{"formula": "Pca2_1 HfO₂ (100) slab in vacuum (6 cation layers)", "case": "Ps ∥ c, 1×2 cell, bare, 1 substitutional Zr on the Hf site per 51 Å² cell, dopants in the subsurface (second) cation layer", "xc": "r²SCAN on r²SCAN+rVV10 geometries", "remark": "not checked against measurements", "solution energy (taking up monoclinic ZrO2 and giving off monoclinic HfO2) [eV per Zr]": -0.036, "change in vacuum-level offset upon doping (face nearer the dopants minus far face) [eV]": -0.04}